Simulation summary

According to v2-sregTM, h-TiAl2 has a calculated electronic band gap of 0.00 eV.
At the DFT-PBEsol level, Ag2MgCl2Br2 in Cmmm (remark: without LO-TO splitting) shows a highest Γ-point phonon frequency of 286 cm⁻¹.